First-principles data

Ba<sub>2</sub>LuPuO<sub>6</sub> [C2/m] was studied in DFT-r2SCAN, where its formation energy equals -3.38 eV per atom.

Ni<sub>3</sub>Cr<sub>2</sub>S<sub>6</sub> [R-3] was studied in r²SCAN+rVV10, where its formation energy equals -0.73 eV per atom.